1. hexagonal Laves phase MgCo<sub>2</sub>, j: 1.25, double counting: fixed, bands: r2scan, kelvin: 600: r2SCAN+DMFT at 600 K with J = 1.25 eV and a fixed double counting, paramagnetic, with an assumed rate for phonons DMFT resistivity in the paramagnetic state at 600 K 71 μΩ cm
2. Mg2MnTi3O8 [R3m], u: 3.0, double counting: following, bands: pbesol, kelvin: 600: PBEsol+DMFT at 600 K with U = 3 eV, paramagnetic, with an assumed rate for phonons (remark: with mostly assumed scattering) DMFT resistivity in the paramagnetic state at 600 K 250 μΩ cm, paramagnetic-state thermoelectric power at 600 K from dynamical mean-field theory -47 μV K⁻¹
3. SrMn2GaAs3 [R3m], j: 1.1, double counting: fixed, bands: r2scan, kelvin: 600: r2SCAN+DMFT at 600 K with J = 1.1 eV and a fixed double counting, paramagnetic, with an assumed rate for phonons (remark: with mostly assumed scattering) DMFT resistivity in the paramagnetic state at 600 K 693 μΩ cm
4. MnAg<sub>7</sub> [Fm-3m], u: 2.8, j: 0.76, double counting: fixed, bands: r2scan, kelvin: 600: r2SCAN+DMFT at 600 K with U = 2.8 eV, J = 0.76 eV and a fixed double counting, paramagnetic, with an assumed rate for phonons DMFT resistivity in the paramagnetic state at 600 K 40 μΩ cm, paramagnetic-state thermoelectric power at 600 K from dynamical mean-field theory 56 μV K⁻¹